Simulation summary

Q: What does HSE06 give for SrCaMgPBi (space group Cmc21) (remark: doubtful)?
A: The mean electron mass is 0.33 electron masses.

Task: estimate the MS2 result for Co2 Nb1 Si2 (space group No. 139) (remark: doubtful: it includes the strain energy of another functional's geometry).
Answer: energy of formation -0.47 eV per atom